Calculated properties

ordered Si₀.₂₅Ge₀.₇₅C in No. 215 by PBE0 (remark: doubtful: it includes the strain energy of another functional's geometry) → enthalpy of mixing ΔH_mix from the F4̄3m end members SiC and GeC 5.818 meV atom⁻¹